Simulation summary

When ZnTiWO6 [Cm] is calculated with DFT-LDA (remark: doubtful), the average electron effective mass is 1.50 m0.

We ran r2SCAN meta-GGA on NaLaHf2O6 [I-42m] (biaxial ε∥ = -2%, (110) plane) and found that its a-axis length is 5.632 angstrom, its unit-cell parameter c is 8.075 angstrom, its volumetric mass density is 7.976 g/cm^3, its mean nearest-neighbor separation is 2.128 angstrom, its distance from oxygen to the closest atom in its first coordination shell is 2.015 angstrom and its maximum first-shell O–neighbour separation r_max is 2.085 angstrom.

When Mn3PO4F3 [R3] is calculated with PBE+U, the magnetization M is 0.00 μ_B/atom.

When cubic perovskite BaZrO3 (biaxial ε∥ = -1%, (111) plane) is calculated with HSE06@PBE, the computed electronic band gap is 4.94 eV. Experimentally, unstrained BaZrO3 (cubic perovskite, Pm-3m) has a band gap of 5.33 eV.

When Hf2SiN4 [Cc] is calculated with MACE-MPA-0 (machine-learned potential) (remark: without LO-TO splitting), the highest Γ-point phonon frequency is 778 1/cm.

We ran DFT (PBEsol) on aktashite (Cu6Hg3As4S12) and found that its computed smallest direct gap is 0.205 eV.

When YbZnS2 [R-3m] is calculated with DFT (PBE), the cell volume per atom is 19.4 Å^3/atom.

We ran HSE06 hybrid DFT on Zn2PCl [P3m1] (biaxial ε∥ = -0.75%, (0001) plane) and found that its computed smallest direct gap is 0.400 eV.

We ran DFT-LDA on VWS4 [P-3m1] and found that its magnetization M is 0.03 μ_B/atom.

We ran HSEsol on a two-dimensional crystal of ordered GeS0.5Se0.5 (biaxial in-plane strain ε = +1%) and found that its computed smallest direct gap is 1.564 eV.

When ordered Sn0.5Si0.5C [P63mc] is calculated with HSE06@PBE, the computed smallest direct gap is 3.062 eV.

When AlInN2 [Cm] (+1.5% biaxial strain in the (001) plane, other dimensions held) is calculated with DFT (PBEsol) (remark: doubtful), the static εr is 11.4.